Calculated properties

At the r2SCAN level, Ir2NiPtRh3 [P-1, #2] shows a mean distance from Ni to its 12 nearest neighbours of 2.671 Å.
According to r2SCAN, Al6NiTi3 [Amm2, #38] has a mean distance from Ni to its 12 nearest neighbours of 2.713 Å.
According to r2SCAN, Ag4Cu10NiPt [Pm, #6] has a mean distance from Ni to its 12 nearest neighbours of 2.676 Å and a mean distance from Pt to its 12 nearest neighbours of 2.693 Å.
At the r2SCAN level, CuNi2Ag3Al2 [Pmm2] shows a mean distance from Ni to its 12 nearest neighbours of 2.705 Å.
At the PBEsol level, Ag2CoNi2Rh [P1, #1] shows a mean distance from Ni to its 12 nearest neighbours of 2.614 Å.
At the PBEsol level, Co2Fe6Mn3Ni4 [P-1, #2] (remark: doubtful) shows a mean distance from Ni to its 12 nearest neighbours of 2.451 Å.